Computed values

With DD-r2SCAN, we obtain for the point defect Niᵢ in monoclinic HfO₂ (spin state with total moment 0 μB for defect charge 0 and 1 μB for defect charge -1) (remark: a lower electronic state was found; one charge is never the lowest (negative U); such values missed their lab check) a vertical photoionization energy for electron emission from charge state -1 of 1.99 eV.
Calculations on the (Hᵢ–Sc_Hf) defect complex in ordered Hf₀.₅Zr₀.₅O₂ [Pc, no. 7] (spin state with total moment 1 μB for defect charge -1 and 0 μB for defect charge -2) with DD-r2SCAN (remark: one charge is never the lowest (negative U); a lower electronic state was found; such values missed their lab check) yield a vertical photoionization energy for electron emission from charge state -2 of 5.22 eV.
With r²SCAN, we obtain for interstitial hydrogen adjacent to vanadium at the silicon position in 4H-SiC (Si_k site, net magnetic moment 1 μB when the charge is -1 and 2 μB when it is -2) (remark: such energies were too low in their lab check) a vertical photoionization energy for electron emission from charge state -2 of 0.67 eV, a vertical luminescence energy for valence-band hole capture, initial defect charge -2 of 1.94 eV and a vertical photoionisation energy for hole release from charge state -1 of 2.56 eV.
With HSE, we obtain for the point defect Y_In in bixbyite In₂O₃ [Ia3̄, no. 206] (at the In site with 6 O neighbors (average distance 2.19 Å), spin moment 1 μB in the +1 charge state and 0 μB in the 0 charge state) (remark: the host also self-traps holes; such energies were too low in their lab check) a vertical photoionisation energy for hole release from charge state +1 of 1.49 eV.
Calculations on the point defect Zn_Zr in m-ZrO₂ (spin state with total moment 0 μB for defect charge 0 and 1 μB for defect charge -1) with DD-r2SCAN (remark: one charge is never the lowest (negative U); the host also self-traps holes; such values missed their lab check) yield a vertical photoionisation energy for hole release from charge state 0 of 5.97 eV.
With HISS, we obtain for C on O's site in wurtzite ZnO [P63mc] (net spin 2 μB at charge 0 and 1 μB at charge -1) (remark: such values missed their lab check) a vertical photoionization energy for electron emission from charge state -1 of 1.48 eV and a vertical luminescence energy for valence-band hole capture, initial defect charge -1 of 1.98 eV.
With r²SCAN, we obtain for S on N's site next to a vacancy of N in wurtzite GaN [P63mc] (net spin 0 μB at charge +2 and 1 μB at charge +1) (remark: the pair isn't bound at some charges; such energies were too low in their lab check) a vertical photoionization energy for electron emission from charge state +1 of 1.33 eV and a vertical luminescence energy for valence-band hole capture, initial defect charge +1 of 1.03 eV.